reduced-density amorphous InGaZnO4 (ρ = 5.53 g cm⁻³), Ga atom (bonded to 4 O; 3.74 Å from the defect) at interstitial H (charge +1; as a hydroxyl; nearest metals Zn at 2.5 Å, Ga at 2.5 Å, Zn at 2.5 Å, Ga at 2.7 Å and Zn at 3.0 Å)
functional: LAK on r²SCAN geometries
remark: such values missed their lab check; a learned potential made the glass
quadrupole coupling C_Q of ⁷¹Ga: 21.6 MHz